First-principles data

Ca4LaSe5 in I4/mmm, #139 / r2SCAN+rVV10 / CIELAB lightness L* 42 / CIELAB a* -1 / b* -8 / chroma (C*ab) 8
YVSn in P4/nmm, #129 / r2SCAN meta-GGA / CIELAB lightness L* 70 / CIELAB a* 4 / b* -6 / chroma (C*ab) 7
TaFeIr2 in P4/mmm, #123 / r2SCAN meta-GGA / CIELAB lightness L* 79 / CIELAB a* -1 / b* -3 / chroma (C*ab) 4
ScMgAl4 in F-43m, #216 / r2SCAN meta-GGA / CIELAB lightness L* 82 / CIELAB a* 5 / b* 1 / chroma (C*ab) 5
Ca5GeSi2 in I4/mcm / r2SCAN meta-GGA / CIELAB lightness L* 75 / CIELAB a* -7 / b* -2 / chroma (C*ab) 7
CuSeS in Pmn21 / r2SCAN meta-GGA / CIELAB lightness L* 53 / CIELAB a* 3 / b* -15 / chroma (C*ab) 15
La3Rh2 in P-3m1, #164 / r2SCAN meta-GGA / CIELAB lightness L* 76 / CIELAB a* 0.00 / b* 1 / chroma (C*ab) 1
Pd4AuAl in C2/m, #12 / r2SCAN meta-GGA / CIELAB lightness L* 81 / CIELAB a* 1 / b* 5 / chroma (C*ab) 5